TASK gives Si_Hf point defect close to the interface of amorphous HfO$_2$ on amorphous In$_3$GaZn$_2$O$_8$ (0.2 Å from interface 1 in a-In$_3$GaZn$_2$O$_8$, coordinated by 6 O) (remark: one site in one model; one charge is only metastable; the glass itself may hold the carrier; includes a wider rearrangement of the stack; the same calculation in HSE06 missed its lab check) a transition level above valence band of amorphous In3GaZn2O8 (+1/0) of -0.42 eV.
HSE06 gives a N$_\text{Ga}$ center in wurtzite GaN (charge -2, spin 1, about C1 symmetry, nucleus: Ga with 4 N at 1.84 to 2.01 Å, 2.79 Å from the atom with the most spin) (remark: the state is in doubt; the ground state is unsure) a quadrupole coupling eQVzz/h of ⁶⁹Ga of -34.5 MHz, a field-gradient asymmetry η of 0.14, a net spin on the atom (in its Voronoi cell) of 0.002 electrons, a net s spin on the atom (in its PAW sphere) of -0.001 electrons, a net p spin on the atom (in its PAW sphere) of -0.002 electrons and a net d spin on the atom (in its PAW sphere) of 0.002 electrons.
r²SCAN+rVV10//rev-vdW-DF2 predicts that the reaction Ir(CH2CH)* → Ir* + CH2CH* on Ir(100) (remark: the same calculation in rev-vdW-DF2 missed its lab check) has an activation barrier from the adsorbed reactant of 0.45 eV.
DD-PBE0 on HSE06 geometries gives a Te$_\text{O}$ center in beta-Ga$_2$O$_3$ (charge +1, spin 1/2, on the O site with 3 Ga at a mean 1.91 Å, about Cs symmetry, nucleus: Te with 4 Ga at 2.51 to 3.11 Å and 2 O at 2.74 Å, part of the defect and with the most spin) (remark: this charge is never the stable one; the isotropic part lacks core polarization) an isotropic ¹²⁵Te hyperfine coupling a of -548 MHz and an axial ¹²⁵Te hyperfine coupling b (A∥ = a + 2b) of -832 MHz.
rev-vdW-DF2 predicts that Pt(111) with adsorbed cyclo-C(O)CCH$_2$CH$_2$CHCCH$_2$CH$_2$ has a net Bader charge on the adsorbate of -0.20 e, a work function change on adsorption (one adsorbate per 1.29 nm²) of -1.26 eV and a highest harmonic wavenumber of the adsorbate of 3037 cm-1.
ωB97M-V//ωB97X-D3(BJ) gives an intermediate of the gas-phase ligand exchange NbH3Cp2 + AlCl3 → NbH3CpCl + AlCpCl2 (singlet state, old and new bonds both present) (remark: not checked against measurements) an enthalpy at 298 K relative to the separated reactants of 30.7 kJ/mol.
B2GP-PLYP-D3(BJ)//ωB97X-D3(BJ) gives gaseous W(CO)5(SMe2) (name: pentacarbonyl(dimethyl sulfide)tungsten) (remark: not checked against measurements) a vertical ionization energy of 7.74 eV, an adiabatic ionization energy of 7.61 eV, a vertical electron affinity of 0.16 eV, an adiabatic electron affinity (the anion is in loosely held pieces) of 0.58 eV and an anion vertical detachment energy (the anion is in loosely held pieces) of 2.44 eV.
HISS predicts that near-interface V_S, amorphous Al$_2$O$_3$ on 1L MoS$_2$ (1.5 Å into the monolayer MoS2 from interface 1, total charge +2, reaction: H in the S vacancy + H on a nearby anion → the vacancy + H2) (remark: one path at one site in one model; a lower spin state wasn't relaxed; not checked against measurements) has a forward barrier of 0.69 eV.
binary-encounter-Bethe (BEB) theory on G0W0 levels//ωB97X-D3(BJ) predicts that gaseous Sc(SiH3)3 (name: tris(silyl)scandium) (remark: not checked against measurements) has an electron-impact ionization rate coefficient (Maxwellian electrons, kT = 2 eV) of 9.7e-16 m³/s, an electron-impact ionization rate coefficient (Maxwellian electrons, kT = 3 eV) of 6.8e-15 m³/s, an electron-impact ionization rate coefficient (Maxwellian electrons, kT = 5 eV) of 3.8e-14 m³/s and an electron-impact ionization rate coefficient (Maxwellian electrons, kT = 10 eV) of 1.7e-13 m³/s.
r2SCAN predicts that a free-standing (10$\bar{1}$0) nanofilm (thickness 3.11 nm) of Re (space group P6$_3$/mmc, #194) (slab of 26 atomic layers cleaved to leave Re 0.80 Å above the underlying plane on each face) (remark: this method missed its lab check on elements' work functions) has a work function of 4.72 eV.
r²SCAN+rVV10 gives the band of the antisymmetric Ir-C stretch of CH bonded to two C and Ir (mixed with the skeletal bend at CH bonded to two C and Ir; rock of CH2 bonded to two C; the higher in wavenumber of 2 such; 2 modes per cell) at the reacting site after the step O-H* + Ir(EtCp)(cod) → O-Ir(cod)* + EtCpH (cod = 1,5-cyclooctadiene) on low-cristobalite SiO$_2$(101) (single-silanol coverage: 4.9 nm⁻²) (computational cell 1.6 nm² in area) (remark: not checked against measurements; the product may have lower forms) an infrared intensity (per cell, field normal to the surface) of 0.5 km/mol.
r²SCAN+rVV10 predicts that an unsupported 6-cation-layer Hf$_{0.5}$Zr$_{0.5}$O$_2$ ($\bar{1}$11) slab cleaved from the monoclinic P21/c phase (Hf and Zr alternating by plane, bare surfaces, substitutional Sc on Hf (2) and O vacancies (1) per 44 Å² cell, dopants in the middle of the film) (remark: not checked against measurements) has a solution energy (taking up bixbyite Sc2O3 and giving off monoclinic HfO2) of 0.794 eV per Sc and a magnitude of the change on doping in the vacuum-level step of 0.17 eV.